Calculated properties

Q: What does r2SCAN meta-GGA give for a neutral Hf vacancy in Hf2CSi (space group P63/mmc) (32-atom cell)?
A: The density of states within about 0.4 eV of the Fermi energy is 0.291 states/eV per atom.

Q: What does GGA-PBEsol give for a Ta-for-Mo substitution (site 1 of 2) in Mo2ZnMgO8 (space group P2) (1 in 4)?
A: The total spin moment m_s of the cell is 0.999 μ_B and the maximum spin magnetic moment on a single atom is 0.097 μ_B.

Q: What does HSE06 hybrid DFT give for a P-for-Te substitution in SnAg2Se2Te (space group Cm) (1 in 6)?
A: The calculated largest gap near E_F is 0.763 eV and the calculated ε(lowest unoccupied) − ε(highest occupied) is 0.000 eV.

Q: What does r2SCAN meta-GGA give for Zn substituting for Co in PtCoO2 (space group R-3m) (1 in 7)?
A: The density of states within about 0.4 eV of the Fermi energy is 0.260 states/eV per atom.

Q: What does mBEEF give for the ordered HgSe0.5Te0.5 (100) surface (space group Pmn21) (6.7 Å film)?
A: The CBM depth below vacuum is 4.6 eV.

Task: estimate the HSE06 hybrid DFT result for the GaIn4P3As2 (100) surface (space group Imm2) (8.3 Å film).
Answer: calculated min. direct gap 1.885 eV

Q: What does r2SCAN meta-GGA give for InPdCoHf (space group F-43m)?
A: The density of states within about 0.4 eV of the Fermi energy is 0.331 states/eV per atom and the maximum spin magnetic moment on a single atom is 1.649 μ_B.

Task: estimate the r2SCAN meta-GGA result for Mg2Pd4AuBi (space group R-3m).
Answer: lattice parameter a 4.550 Å and lattice constant c 22.84 Å